Calculated properties

| Formula | Symmetry | Case | Method | Remark | Result | expt. |
|---|---|---|---|---|---|---|
| NiPdGe2 | - | film, in (100) orientation,, ≈9-Å-thick layer with the outermost Ni substituted by Pt, indices in the ordered crystal's lattice basis | PBEsol | - | vacuum work function 4.84 eV | - |
| InCdScO4(11-20) | R3m, #160 | 3.4 Å slab | PBE0 | - | ionization potential (IP) 7.33 eV | - |
| Al3In2P3Sb2 | Cm | - | MS2 | doubtful: it includes the strain energy of another functional's geometry | mixing energy relative to In5P3Sb2 and Al5P3Sb2 in the Cm structure 22.25 meV per atom | - |
| Ge3Bi2Te6 | Cm | - | r2SCAN+rVV10 | - | DOS near E_F (about ±0.4 eV) 0.167 states/eV per atom | - |
| brookite TiO2 | Pbca | (010) surface, 9.3 Å film | PBE | - | average distance from each atom to its closest neighbor 1.848 Å; film thickness measured between the outermost atomic centers 8.888 Å; minimum distance between any two atoms 1.790 Å | - |
| ZnBeO2(110) | I-42d, #122 | 9.0 Å slab | LDA | doubtful: it includes the strain energy of another functional's geometry | specific surface energy 1.75 J/m² | - |
| Ge7C | P-43m, #215 | Va_C⁰ center, 32-atom host supercell | PBE | - | average outward displacement of the defect's nearest neighbors -0.170 Å; largest host-atom relaxation distance 0.170 Å | - |
| MoP2(100) | C2/m, #12 | 11.2 Å slab | PBE | - | DOS near E_F (about ±0.2 eV) 0.399 states/eV per atom | - |
| Ga3NPAs(11-20) | P3m1, #156 | 3.7 Å slab | PBE | - | average distance from each atom to its closest neighbor 2.122 Å; film thickness measured between the outermost atomic centers 2.773 Å; minimum distance between any two atoms 1.878 Å | - |
| ordered Mg0.5Cd0.5Sn0.5Si0.5O3 | R3, #146 | Cu_Mg center, sublattice concentration 1/4 | PBEsol | - | cell parameter a 5.129 Å; unit-cell parameter c 14.03 Å; average distance from the impurity site to the 6 nearest atoms 2.161 Å; relative variation of the volume per atom 0.229 % | - |
| Pb2Ag5O6 | P-31m, #162 | - | r2SCAN+D3(BJ) | - | DOS near E_F (about ±0.4 eV) 0.096 states/eV per atom | - |
| ordered Hf0.5Ti0.5VO4 | C222, #21 | - | PBE | doubtful: it includes the strain energy of another functional's geometry | ΔH_f -2.78 eV per atom | - |
| GaN | - | N_i⁰ center, nitrogen-rich, 36 atoms/cell | PBEsol | - | formation enthalpy 4.59 eV | - |
| Sb4Se3Te3 | P-1 | (110) surface, 7.0 Å film | PBEsol | - | average distance from each atom to its closest neighbor 2.691 Å; film thickness measured between the outermost atomic centers 6.866 Å; minimum distance between any two atoms 2.556 Å | - |
| anti-NiAs-type NbN | - | - | PBEsol | - | cell parameter a 2.959 Å; unit-cell parameter c 5.509 Å | a = 2.968, c = 5.548 Å (hexagonal) |
| ordered TiPtGe0.5Si0.5(11-20) | R3m, #160 | 4.2 Å slab | PBEsol | - | vacuum work function 4.24 eV | - |